{"compound": "amorphous InGaZnO4 (quenching rate = 270 K/ps) with one O atom replaced by N", "system": "O site, original bond lengths 1.88 Å (Ga), 2.08 Å (In), 2.28 Å (Zn), 2.36 Å (In)", "method": "DD-PBE0", "remark": "a learned potential made the glass; not checked against measurements, and a related check on crystals missed; one site in one model; includes a lasting rearrangement of the glass", "transition level ε(-/+) measured down from the CBM [eV]": 1.61, "transition level ε(-/+) measured from the VBM [eV]": 1.97}